Calculated properties

We ran DD-RSH-CAM on a P-on-S substitution in zinc-blende ZnS (remark: this method missed its lab check) and found that its (0/−) CTL above the VBM is 1.43 eV and its (0/−) CTL below the CBM is 2.66 eV. As measured, ZnS (phase not stated) has a defect level above the valence band of 550 meV, or 0.55 eV (for P, acceptor).
When a suspended 0.6 nm diameter [110]-oriented nanowire of cubic hafnium(III) nitride (HfN) in Fm-3m (8 atoms per repeat, as Hf4N4, 300 K, current along the wire) is calculated with RPBE on rescaled r²SCAN geometries (remark: not checked against measurements; very sensitive to the Fermi level), the ballistic-limit conductance (chemical potential shift Δμ = -0.2 eV) is 1.49 G₀, the ballistic-limit conductance (chemical potential shift Δμ = -0.1 eV) is 1.49 G₀, the ballistic-limit conductance (chemical potential shift Δμ = +0.1 eV) is 2.08 G₀ and the ballistic-limit conductance (chemical potential shift Δμ = +0.2 eV) is 3.28 G₀.
We ran r²SCAN on an O atom (bonded to 2 Ga and 2 Zn; to 2 Ga and 1 Zn without the defect; 3.21 Å from the defect) at an O vacancy with one H 2.8 Å away (charge -1; as H on metal; the missing O was bonded to 2 In, 1 Ga and 1 Zn; the metals nearest to the vacant site are In at 1.5 Å, In at 2.1 Å, Zn at 2.2 Å, Ga at 2.2 Å and Ga at 3.4 Å) in a-In–Ga–Zn–O with cation ratio In:Ga:Zn = 3:1:2 (remark: such values missed their lab check; a learned potential made the glass; metals trap two of the electrons, and in HSE06 such forms are almost never as stable as charge +1) and found that its ¹⁷O quadrupole coupling constant (C_Q) is 2.32 MHz and its η (EFG) is 0.73.
We ran r²SCAN+rVV10//rev-vdW-DF2 on the reaction Co(iPr-amd)2* → Co(iPr-amd)* + iPr-amd* on Si-terminated CoSi2(111) precovered with 6.1 H per nm² (1.49 nm² cell, iPr-amd: N,N'-diisopropylacetamidinate) (remark: the same calculation in rev-vdW-DF2 missed its lab check on clean surfaces' barriers; the barrier may be far too high, as the path may not begin at the reactant's lowest pose; a lower path may have been missed; may be bound too weakly, as this method favours another spin) and found that its Ea from the adsorbed reactant is 0.92 eV.
When a vanadium-on-Al substitution in monoclinic yttrium aluminum nitride (YAl3N4) in Cm (an ordered alloy, on the 2a site with 4 N neighbours at a mean 1.95 Å) is calculated with HSE, the shortest V–N bond length, q = -1 is 2.02 Å and the off-center displacement of V (charge state -1) is 0.10 Å.
When the etch step *OH + *OH → *O + H2O(g) (H2O forming from OH and a neighbouring OH; once the site has reacted with 2 HBr) on clean α-Al2O3(1-102) surface (1.22 nm² cell) is calculated with r²SCAN+rVV10, the difference in outward supercell dipole between the transition state and the starting surface (TS minus surface) is -0.12 e Å, the slab HOMO energy vs. vacuum after reaction, with any gas-phase product removed is -6.54 eV, the vacuum-referenced energy of the slab's lowest unoccupied state after reaction and desorption of any volatile product is -2.69 eV and the dipole moment change Δμz per cell (z pointing out of the surface, after minus before the step, any volatile product removed) is 0.03 e Å.
When an O atom (bonded to 2 Ga and 1 Zn; 3.55 Å from the defect) at an O vacancy holding two H (charge 0; as two H on metals; the missing O was bonded to 3 Ga; nearest metals Ga at 1.7 Å, Ga at 1.9 Å, Ga at 2.1 Å, Zn at 2.9 Å and Ga at 3.0 Å) in amorphous gallium zinc oxide with an atomic Ga:Zn ratio of 5:1 is calculated with HSE06 on r²SCAN geometries (remark: such values missed their lab check; a learned potential made the glass), the ¹⁷O quadrupole coupling constant (C_Q) is 5.56 MHz.
When a surface Co atom (bonded to 9 Co, and to N of the adsorbate; 0.2 Å above the adsorbate-free surface's top heavy atom; one of 2 alike) beside intact adsorbed benzotriazole on bare Co(0001) (coverage 1.19 per nm²) is calculated with r²SCAN ΔSCF on r²SCAN+rVV10 geometries (remark: its lab check passed, but had no case like this; its calibration, in a metal, may not carry over; about the mean of a spin-split line), the binding energy of the Co 2p3/2 photoemission line (zero at the Fermi level, calibrated using one measured line) is 778.34 eV.
We ran RPBE//rev-vdW-DF2 on the MoI4* + Si* → MoI3* + SiI* step on Mo/Si-terminated MoSi2(110) (tetragonal phase) (remark: this method puts whole depositions too far uphill) and found that its surface reaction energy ΔE, each adsorbate in its own cell is 0.51 eV.
We ran HSE06 (relaxed in HSE06) on chlorine substituting for oxygen in amorphous indium gallium zinc oxide (In:Ga:Zn = 2:3:1) (at an O site originally bonded to Ga at 1.88 Å, Ga at 2.02 Å, Zn at 2.12 Å, In at 2.22 Å) (remark: a learned potential made the glass; not checked against measurements; one site in one model; one of its charges may have a lower form; includes a lasting rearrangement of the glass) and found that its (+/−) CTL below the CBM is -0.73 eV.
When an N atom (in F4H3N2W; bonded to 2 H, N and W) of the adsorbed product of the step O-WF5* + N2H4 → O-WF4(NHNH2)* + HF (earlier: WF6 binds at O-H and loses F as HF) on (101) face of alpha-cristobalite SiO2 carrying 4.9 hydroxyls per square nanometre as single silanols (coverage 0.61 per nm²) is calculated with r²SCAN ΔSCF on r²SCAN+rVV10 geometries (remark: not checked against measurements; the product may have lower forms), the BE(N 1s) − BE(N 1s, N bonded to 2 H and N in N2H4 gas) is 1.73 eV, the initial-state contribution to the N 1s core-level shift relative to N bonded to 2 H and N in gas-phase N2H4 is 3.37 eV and the relaxation contribution to the N 1s chemical shift, referenced to nitrogen bonded to 2 H and one N in the free N2H4 molecule is -1.64 eV.
We ran r²SCAN+rVV10 on one Ar atom on free-standing monolayer 1H-WS2 with a vacancy of one W and three of its S neighbours (cut from the upper face) (in its well within the opening) (remark: the defect has reconstructed, with an atom moved to another site) and found that its calculated HOMO–LUMO gap at the Γ point in a periodic sheet of 77 atoms is 0.99 eV.